First-principles data

compound & symmetry & case & functional & substitution energy [eV] \\
\hline
Sc$_5$Si$_3$ & P6$_3$/mcm & substitutional Ca impurity at the Sc site (8-fold site), 1 in 30 & r2SCAN+SOC & 1.2 \\